Simulation summary

Crystal & Symmetry & Method & Remark & Result \\
\hline
ScAlN2 (scandium aluminum nitride) & R-3m & PBE & - & density 4.158 g/cm³; mean distance to the nearest neighbour 2.137 Å; lattice constant a 3.047 Å; lattice constant c 29.78 Å; mean distance from the Al site to its 6 nearest neighbours 2.102 Å \\
HfAgGe (hafnium silver germanide) & I4/mmm & PBE & doubtful: it includes the strain energy of another functional's geometry & formation energy -0.3 eV/atom \\